Q: What does RPA, on RPBE's structures give for the (100) surface of HfTa3C4 [Pm-3m] (sites: 1)?
A: The H adsorption energy (RPA) is 0.05 eV.

Q: What does r2SCAN+rVV10 give for Ba7HfN6 [#60]?
A: The magnetization M is 0.00 Bohr magnetons per atom.

Task: estimate the r²SCAN result for V64SnSi31C32 [#187].
Answer: density ρ 5.35 g/cm3, formation energy ΔEcp relative to the most competing phases 51 meV atom⁻¹, cohesive energy of the solid 5.97 eV per atom and DOS(EF) 0.51 per eV per atom

Q: What does GGA-PBEsol give for Ca7GeRu16O48 [#8]?
A: The shear modulus is 42 GPa and the Young's modulus is 109 GPa.

Task: estimate the r2SCAN+U result for a neutral O vacancy defect (Vac_{O}) in orthorhombic Ni3(AsO4)2 (O-rich).
Answer: formation energy 2.83 eV

Q: What does GGA-PBEsol give for a (10-1)-oriented Zr6Ni2N surface [#12] (no spin)?
A: The work function is 3.76 eV.

Task: estimate the r2SCAN+rVV10 result for the (102) surface of Al2SbAs [I-42d].
Answer: surface energy γ 0.85 J/m^2

Q: What does r²SCAN give for a (001)-oriented O-phase Ti2NbAl surface?
A: The r2SCAN E_ads(NH3, molecular) is -1.06 eV.

Q: What does r²SCAN give for a (0001)-oriented Hf4BN2 surface [#166] (remark: on (0001), next to Hf)?
A: The activation barrier Ea for CO(ads) dissociation calculated with the r2SCAN functional is 1.01 eV, the DFT-r2SCAN transition-state energy for bond cleavage in CO is -2.63 eV and the r2SCAN energy of CO fragments coadsorbed on neighboring sites is -6.51 eV.

Task: estimate the r2SCAN+rVV10 result for Ag4Zn3Al2 [#2].
Answer: shear modulus 47 GPa and Young's modulus 123 GPa

Q: What does G0W0 from r2SCAN give for pyrochlore Pr2Sn2O7 (atoms: as cut) (remark: 4f levels left out)?
A: The calculated QP gap at the G0W0 level is 4.99 eV.

Q: What does r2SCAN+rVV10 give for Rb2TiO3 [#63]?
A: The shear modulus is 30 GPa and the Young's modulus is 76 GPa.

Q: What does HSE give for Hg2CdTeSe2 [Cmc21]?
A: The calculated energy band gap is 0.45 eV.

Q: What does r2SCAN+U give for LiNiNbO4 [#95]?
A: The V/N is 11.0 Å³ per atom.

Task: estimate the r²SCAN result for the (01-18) surface of NiPtO2 [R-3m] (slab: large).
Answer: ΔE_ads(H2O) at the r²SCAN level -1.61 eV, ΔE_ads(NH3) at the r²SCAN level -2.09 eV and E_ads(H2O) − E_ads(NH3) (r2SCAN) 0.48 eV

Q: What does r²SCAN give for Sr3MnTi2O9 [#164]?
A: The bulk elastic modulus is 190 GPa.

Q: What does r2SCAN+rVV10 give for ScIn2Te4 [R-3m]?
A: The density ρ is 5.49 g/cm3, the formation energy ΔEcp relative to the most competing phases is 79 meV atom⁻¹, the cohesive energy of the solid is 3.50 eV per atom and the DOS(EF) is 0.49 per eV per atom.

Task: estimate the r²SCAN result for a (111)-oriented Ag2C3S3 surface [#2].
Answer: surface energy γ 0.17 J/m^2

Q: What does G0W0 from r2SCAN give for K2NdBr5 [#62] (remark: 4f levels left out)?
A: The calculated QP gap at the G0W0 level is 6.74 eV.

Task: estimate the derived from a search for surface states (r2SCAN+rVV10) result for CdSnP2 chalcopyrite (remark: may differ on a face or cut of like energy).
Answer: fraction of the bulk semilocal band gap retained at the surface 100 %

Task: estimate the r2SCAN+rVV10 result for Pd3Se4 [#227] (remark: with most of the surface rearranged).
Answer: equilibrium crystal shape (ECS) elongation 1, equilibrium morphology flatness 1, area fraction of the dominant facet family in the Wulff shape 71 %, surface energy weighted by Wulff facet area fractions 0.698 J/m^2, formation energy at a particle size of 5 nm -0.203 eV per atom and sphericity of the equilibrium crystal shape 0.93

Task: estimate the r²SCAN result for ScRuSi [P-62m].
Answer: V/N 15.3 Å³ per atom

Task: estimate the r2SCAN+rVV10 result for RbZnScS3 [#63].
Answer: static relative permittivity εr screening a point charge 11.6

Q: What does r²SCAN give for ZrTi2O6 [#1]?
A: The heat of formation is -3.43 eV per atom.